First-principles data

formula	space group	system	theory	remark	result
tungsten silicide (WSi2)	I4/mmm	Sb_Si	RPBE on r2SCAN geometries	not checked against measurements; may not be converged with the cell's size	solution energy (against bulk Sb and bulk Si) 2.70 eV
rutile TiO2	P42/mnm	Ru on Ti's site, charge +2, spin 1, about C2 symmetry	r2SCAN on HSE06 geometries	-	net spin on all the O atoms 0.62 electrons; net spin on all the Ru atoms 1.31 electrons; net spin on all the Ti atoms 0.07 electrons
clean Ir(111)	-	band of the umbrella of CH3 bonded to Ir (one mode per cell) at the reacting site after the step SiMe3* → SiMe2* + Me* (earlier: SiMe3(NMe2) dissociates at its bond to NMe2), slab model with a cell area of 1.0 nm²	PBEsol	not checked against measurements; the product may have lower forms	infrared intensity (per cell, field normal to the surface) 0.4 km/mol
alpha-Ga2O3	R-3c	Se on O's site	HSE06	-	distance from the Se atom to its nearest neighbour, Ga (charge 0) 2.23 Å; displacement of the Se atom from the lattice site (charge 0) 0.12 Å
hydroxylated α-cristobalite SiO2(101) (single silanols, 4.9 OH/nm²)	-	reaction O-SiH2(NEt2)* + H2O → O-SiH(NEt2)(OH)* + H2 (co-reactant's ligand exchange; following O-H* + SiH2(NEt2)2 → O-SiH2(NEt2)* + HNEt2; the grafted Si is bonded to one O of the surface), computational cell spanning 1.63 nm^2	r2SCAN+rVV10	not checked against measurements; includes a rearrangement after desorption	desorption energy of the gaseous product -0.41 eV
initially bare Nb(110), after adsorbing 3.3 O per nm²	-	reaction 1/2 O2(g) → O(surface), 0.92 nm² cell	RPBE//r2SCAN+rVV10	r2SCAN+rVV10 missed its lab check	mean reaction energy (from zero up to this coverage) -4.52 eV; mean reaction energy (from 1.1 per nm² up to this coverage) -4.57 eV
amorphous In-Ga-Zn oxide (In:Ga:Zn = 2:1:3)	-	O atom (bonded to 1 In, 2 Ga and 1 Zn at 1.89 to 2.53 Å), defect-free, quenched sample 6	r2SCAN	such values missed their lab check; a learned potential made the glass	quadrupole coupling C_Q of ¹⁷O -4.22 MHz; field-gradient asymmetry η 0.60
amorphous indium-zinc oxide (1:3 In:Zn)	-	O atom (bonded to 4 Zn; 3.24 Å from the defect) at an O vacancy with one H 2.2 Å away (charge -1; as H on metal; the missing O was bonded to 1 In and 3 Zn; the metals nearest to the vacant site are Zn at 1.6 Å, In at 1.9 Å, Zn at 2.1 Å, Zn at 2.2 Å and Zn at 3.2 Å)	LAK on r2SCAN geometries	such values missed their lab check; a learned potential made the glass; the structure isn't a minimum in HSE06; it may ionize in a larger cell; metals trap two of the electrons, and in HSE06 such forms are almost never as stable as charge +1	quadrupole coupling C_Q of ¹⁷O -1.74 MHz